Formula, Space group, Case, Method, Result
LaPdAl5, P4/mmm, -, HSE, average DOS within approximately ±0.2 eV of the Fermi level 0.326 states/eV per atom
Ge3S2Te4, P3m1, -, r²SCAN+rVV10, average DOS within approximately ±0.2 eV of the Fermi level 0.607 states/eV per atom
orthorhombic TaRh2, Immm, -, r²SCAN, average DOS within approximately ±0.2 eV of the Fermi level 1.001 states/eV per atom; average electron speed at the Fermi level 3.264 10⁵ m/s
MnTeS2, R-3m, -2% biaxial strain in the (0001) plane, GGA-PBEsol, average DOS within approximately ±0.2 eV of the Fermi level 0.660 states/eV per atom; average electron speed at the Fermi level 4.205 10⁵ m/s; spin polarization near the Fermi level -36.52 %; max. atomic spin moment ms 2.017 μB; magnetocrystalline anisotropy energy density (positive for an easy axis) -1.029 MJ/m³; orbital moment of the most magnetic element 0.014 μB